Calculated properties

Formula & Method & Unit-cell parameter a [angstrom] & expt. \\
\hline
cubic perovskite F3KZn & AM05 & 4.077 & a = 4.058 Å (cubic perovskite) \\